DFT results

ZrW2 (Fd-3m), -1.2% biaxial strain in the (001) plane | EAM (force field) (remark: without LO-TO splitting) | highest Γ-point phonon frequency: 268 1/cm